Co21Ga0.5Cr1.5B6 (space group Fm-3m), substitutionally disordered alloy | r²SCAN | mean abs. μ_spin in Co spheres: 1.44 μ_B | mean abs. μ_spin in Cr spheres: 2.47 μ_B | mean abs. μ_spin in B spheres: 0.08 μ_B
CuGa0.25Fe0.75S2 (space group I-42d), random alloy | r²SCAN | mean abs. μ_spin in Fe spheres: 3.39 μ_B
Gd0.75Y1.25WO6 (space group P212121), substitutionally disordered alloy | r²SCAN | mean abs. μ_spin in Gd spheres: 6.86 μ_B
VInO3 (space group C2/c), substitutionally disordered alloy | r²SCAN+U | mean abs. μ_spin in V spheres: 1.52 μ_B